DFT results

Within r²SCAN, MoMnIrGe (space group F-43m) (remark: doubtful) is found to have an incompressibility of 214 GPa.

Within PET-OMat-S (machine-learned potential), Pd7PbAs2 (space group I4/mmm) is found to have an incompressibility of 127 GPa.